Calculated properties

compound  symmetry  system  method  substitution energy E$_{sub}$ [eV]
TlFe$_{2}$Se$_{2}$  I4/mmm, no. 139  Co$_\text{Fe}$, on 1 of 10 sublattice sites  GGA-PBEsol  0.18